tungstenite (tungsten disulphide) (space group P6₃/mmc, no. 194), Ru dopant on a W site, 1 in 8
functional: SCAN
remark: doubtful: the moment doesn't fit the electron count, so bands are partly filled on this k-mesh
net spin moment of the cell: 1.253 μB
largest spin moment on one atom: 0.487 μB